First-principles data

## Mn4GeSe2 [P-3m1, no. 164]
DFT-r2SCAN results
incompressibility: 25 GPa